DFT results

crystal & symmetry & functional & result & expt. \\
\hline
platinum disulfide (PtS$_{2}$) & P2$_{1}$/c, No. 14 & r²SCAN+D4 & formation energy -0.4 eV/atom & PtS2 (P-3m1): formation enthalpy -110.1 kJ/mol, or -0.3804 eV/atom (298 K) \\
FeCo$_{2}$B & Pmc2$_{1}$, No. 26 & DFT (PBE) & volume 10 Å³/atom & - \\
Pd7Sb & Fm-3m & r2SCAN meta-GGA & density 11.59 g/cm³; energy above competing phases 11 meV/atom; cohesive energy 4.14 eV/atom; states at Fermi level 1.22 per eV per atom & - \\
LaFePt$_{4}$ & Cmmm, No. 65 & r2SCAN meta-GGA & calculated band gap 0.0 eV & - \\
BaPtSe$_{3}$ & P6$_{3}$/mmc, No. 194 & r2SCAN meta-GGA & magnetic moment 0.0 μB/atom & - \\
Rb$_{3}$Gd$_{2}$O$_{5}$ & P2/m, No. 10 & r2SCAN meta-GGA & formation energy -2.5 eV/atom & - \\
K$_{2}$Li$_{2}$PbO$_{4}$ & P$\bar{1}$, No. 2 & r2SCAN meta-GGA & formation energy -1.6 eV/atom & - \\
NiMnS$_{2}$ & R3m, No. 160 & r2SCAN meta-GGA & volume 19 Å³/atom & - \\